## Co₈Fe in I4/mmm, No. 139
DFT-PBEsol results
elastic constant C13: 196.8 GPa
elastic constant C33: 324.1 GPa
elastic constant C44: 155.2 GPa
largest spin moment on one atom: 2.585 μB
Poisson's ratio (Hill average): 0.302
longitudinal speed of sound in a polycrystal: 6.449 km/s

## LaPtPdIn in R3m
DFT-PBEsol results
elastic constant C13: 62.86 GPa
elastic constant C33: 103.5 GPa
elastic constant C44: 31.13 GPa
Poisson's ratio (Hill average): 0.333
longitudinal speed of sound in a polycrystal: 3.580 km/s
transverse speed of sound in a polycrystal: 1.792 km/s